Zr4CO in P2/m / r2SCAN / interband ε2 (3 eV): 12 / interband ε2 (5 eV): 8.6
VW2Al in P42/mmc / r2SCAN / interband ε2 (0.5 eV): 80 / interband ε2 (0.75 eV): 60 / interband ε2 (1 eV): 48 / interband ε2 (1.25 eV): 42 / interband ε2 (1.5 eV): 39 / interband ε2 (2 eV): 28